DFT results

## Pt₃Ni₁₃Sc₆Si₇ (space group R3m)
r²SCAN results
bulk modulus B: 174 GPa

## LiNd₃CuHfS₄O₂₈Te₄ (space group P1)
r2SCAN+U results
bulk modulus B: 52 GPa

## inverse spinel SnMg₂O₄ (space group Imma)
r²SCAN results
bulk modulus B: 147 GPa

## B₃ON₂F (space group Pnma)
r2SCAN+rVV10 results
bulk modulus B: 52 GPa

## Mo5As2P4 (space group P-6m2)
r²SCAN results
bulk modulus B: 181 GPa

## Sr₃P₂O (space group R3̄c)
r²SCAN results
bulk modulus B: 57 GPa

## WCu₂O₄ (space group P2/c)
r²SCAN results
bulk modulus B: 60 GPa

## Re₂Mo₃Ba₃Rb₂O₂₀ (space group I4₁/a)
r²SCAN results
bulk modulus B: 45 GPa